DFT results

| crystal | case | functional | remark | result |
|---|---|---|---|---|
| arsenic vacancy near the interface of (110)-oriented GaAs with HfO2 | depth 7.1 Å into GaAs from interface 1 (top GaAs(110)/HfO2 interface), bonded to 4 Ga | HSE06 hybrid DFT | one site in one model; one charge is only metastable; this method missed its lab check | +3/+1 CTL relative to the GaAs VBM -0.12 eV; depth of the (+3/+1) level below the GaAs conduction band minimum 1.37 eV; thermodynamic transition level ε(+3/+1) relative to the valence band maximum of amorphous HfO2 3.28 eV; thermodynamic transition level (+3/+1), energy below the conduction band minimum of amorphous HfO2 2.28 eV; +2/+1 CTL relative to the GaAs VBM -0.32 eV; depth of the (+2/+1) level below the GaAs conduction band minimum 1.57 eV |
| normal As-As bond close to the interface between Al2O3 and the As-terminated GaAs(001) surface | 1.0 Å into the GaAs from interface 1, the upper As-terminated (001) face of GaAs against Al2O3, at a site bonded to 1 As + 2 Ga | HSE06 hybrid DFT | one site in one model; one charge is only metastable; this method missed its lab check | 0/-1 CTL relative to the GaAs VBM 1.52 eV; depth of the (0/-1) level below the GaAs conduction band minimum -0.28 eV; thermodynamic transition level ε(0/-1) relative to the valence band maximum of amorphous Al2O3 5.50 eV; thermodynamic transition level (0/-1), energy below the conduction band minimum of amorphous Al2O3 -0.07 eV |
| As vacancy near the interface of pseudomorphic Al0.25Ga0.75As on GaAs(001) | 0.7-Å depth into GaAs relative to interface 1, bonded to 4 Ga atoms | r2SCAN meta-GGA | one site in one model; a metastable level in HSE06; the same calculation in HSE06 missed its lab check | +1/0 CTL relative to the GaAs VBM 0.48 eV; 0/-1 CTL relative to the GaAs VBM 0.41 eV |